First-principles data

## methylated amorphous SiO2 (a model of SiOCH), with 2.8 Si-CH3 and 1.4 OH per nm², reaction O-H* + Ni(dmap)2 → O-Ni(dmap)* + Hdmap (Ni(dmap)2 = bis(1-dimethylamino-2-propoxo)nickel) at a full inhibitor layer of (dimethylamino)trimethylsilane (bound by SiMe3(NMe2) + H* → SiC3H9* + C2H7N; 0.7 per nm²), 1.45 nm² cell, gas at 10 Pa
transition-state theory on r2SCAN+rVV10 results
remark: not checked against measurements; one patch of a glass that a learned potential made; the slab may have a lower form; with estimated vibrations
E$_a$ for desorption of the gaseous product (Arrhenius, 250 °C): 0.89 eV
base-10 logarithm of the Arrhenius A factor for release of the gaseous product from the surface, in s⁻¹, at 250 °C: 19.4
common logarithm of k$_{des}$ in s⁻¹ for the volatile product at 250 °C: 10.9

## OH-covered m-HfO$_2$(-111) (terminal hydroxyls: 2.3 nm⁻², bridging hydroxyls: 2.3 nm⁻²), reaction [C6H6N]* + HfCl4 → Cl* + [C6H6N]HfCl3 at a full inhibitor layer of aniline (bound by aniline + OH* → C6H6N* + H2O; 4.6 per nm²), less one molecule per cell,, in-plane cell area 1.31 nm², pressure of the gas 10 Pa
transition-state theory on r2SCAN+rVV10 results
remark: not checked against measurements; with estimated vibrations
E$_a$ for desorption of the gaseous product (Arrhenius, 250 °C): 1.07 eV
base-10 logarithm of the Arrhenius A factor for release of the gaseous product from the surface, in s⁻¹, at 250 °C: 19.9
common logarithm of k$_{des}$ in s⁻¹ for the volatile product at 250 °C: 9.6